With GGA-PBEsol, we obtain for MnFeIr2Co2Pb2 (space group P-4m2, tetragonal) a volume per atom of 15 Å³ per atom. With LDA+U, we obtain for CuAg2N (space group C2/m, monoclinic) an average DOS within approximately ±0.2 eV of the Fermi level of 0.426 states/eV per atom. Calculations on EuMnAlIn2 (space group P4/mmm, tetragonal) with GGA-PBEsol yield a magnetization M of 1.4 μB/atom. With TPSS, we obtain for TlHgBr3 (space group Pm-3m, cubic) a computed band-gap energy of 0.0 eV.